{"formula": "clean Ir(111)", "case": "surface Ir atom (bonded to 9 Ir, and to S of the adsorbate; 0.1 Å above the adsorbate-free surface's top heavy atom) beside intact adsorbed H2S, θ = 0.98 nm⁻²", "xc": "RPBE ΔSCF on r2SCAN+rVV10 geometries", "remark": "at best metastable, as a reacted form is lower", "Ir 4f7/2 core-level binding energy relative to EF (calibrated against one experimental peak) [eV]": 60.68, "Ir 4f7/2 chemical shift referenced to the substrate's own Ir 4f7/2 line [eV]": -0.13}